Q: What does BEEF-vdW give for a monoclinic CuInGa3(010) slab (P21/m, no. 11) (3.9 Å thick layer) (remark: doubtful: it includes the strain energy of another functional's geometry)?
A: The γ_surf is 0.52 J/m^2.

Task: estimate the PET-MAD-S 1.6 (machine-learned potential) result for a tetragonal Rb2MgCl2Br2(100) slab (I4/mmm, no. 139) (10.0 Å thick layer).
Answer: γ_surf 0.25 J/m^2

Q: What does DFT (PBEsol) give for a tetragonal SrAu2Al2(100) slab (I4/mmm, no. 139) (6.5 Å thick layer)?
A: The γ_surf is 1.10 J/m^2.

Q: What does DFT-LDA give for a trigonal BeZn2SeTe2(11-20) slab (P3m1, no. 156) (10.2 Å thick layer) (remark: doubtful: it includes the strain energy of another functional's geometry)?
A: The γ_surf is 0.45 J/m^2.